According to r2SCAN+D4, trigonal GeSb$_4$Te$_7$ has an electron density-of-states effective mass of 1.00 m_e, a smallest vertical gap to the next band up among states near the conduction band edge of 0.00 eV, a smallest principal value of the conduction-band effective mass tensor of 0.19 m_e, an electron effective mass in the heaviest direction of 0.66 m_e, an energy separation to the next conduction band at the CBM of 0.16 eV and a hole density-of-states effective mass of 0.15 m_e.

According to r²SCAN, TiSb$_{12}$O$_{20}$ [I23] has an electron density-of-states effective mass of 3.13 m_e, a smallest principal value of the conduction-band effective mass tensor of 1.01 m_e, an electron effective mass in the heaviest direction of 1.01 m_e, an energy separation to the next conduction band at the CBM of 0.01 eV, a hole density-of-states effective mass of 3.24 m_e and a hole effective mass in the lightest direction of 1.68 m_e.

At the r²SCAN level, cubic spinel Zn$_2$GeO$_4$ [Fd$\bar{3}$m] shows an electron density-of-states effective mass of 0.26 m_e, a smallest principal value of the conduction-band effective mass tensor of 0.27 m_e, an electron effective mass in the heaviest direction of 0.27 m_e, an energy separation to the next conduction band at the CBM of 1.91 eV, a hole density-of-states effective mass of 5.10 m_e and a hole effective mass in the lightest direction of 2.31 m_e.

At the r2SCAN+D4 level, Ga3GeS3 [R-3m] shows an electron density-of-states effective mass of 0.32 m_e, a smallest vertical gap to the next band up among states near the conduction band edge of 0.13 eV, a smallest principal value of the conduction-band effective mass tensor of 0.27 m_e, an electron effective mass in the heaviest direction of 0.40 m_e, an energy separation to the next conduction band at the CBM of 0.40 eV and a hole density-of-states effective mass of 0.86 m_e.

At the r2SCAN+rVV10 level, Rb$_2$AgSbCl$_6$ [I4/m] shows an electron density-of-states effective mass of 1.24 m_e, a smallest principal value of the conduction-band effective mass tensor of 0.45 m_e, an electron effective mass in the heaviest direction of 0.52 m_e, an energy separation to the next conduction band at the CBM of 1.69 eV, a hole density-of-states effective mass of 1.07 m_e and a hole effective mass in the lightest direction of 0.43 m_e.

At the r²SCAN level, BiSCl [Pnma] shows an electron density-of-states effective mass of 1.54 m_e, a lowest eigenvalue of the electron effective-mass tensor at the r2SCAN level of 0.31 m_e, an electron effective mass in the heaviest direction of 1.42 m_e, an energy separation to the next conduction band at the CBM of 0.51 eV, a hole density-of-states effective mass of 4.34 m_e and a hole effective mass in the lightest direction of 1.18 m_e.

At the r2SCAN+rVV10 level, clausthalite (PbSe) shows an electron density-of-states effective mass of 0.40 m_e, a smallest principal value of the conduction-band effective mass tensor of 0.17 m_e, an electron effective mass in the heaviest direction of 0.17 m_e, an energy separation to the next conduction band at the CBM of 1.36 eV, a hole density-of-states effective mass of 0.36 m_e and a hole effective mass in the lightest direction of 0.15 m_e. Experimentally, it has an electron mass of 0.048 m_e (NaCl-type, density-of-states) and a hole mass of 0.34 m_e (weighted average).

At the r²SCAN level, KPb$_2$Ta$_3$O$_{10}$ (potassium lead tantalum oxide) [P4/mmm] shows an electron density-of-states effective mass of 0.89 m_e, a smallest principal value of the conduction-band effective mass tensor of 0.30 m_e, an energy separation to the next conduction band at the CBM of 0.22 eV, a hole density-of-states effective mass of 1.85 m_e, a hole effective mass in the lightest direction of 0.51 m_e and a splitting between the top two valence bands at the VBM of 0.16 eV.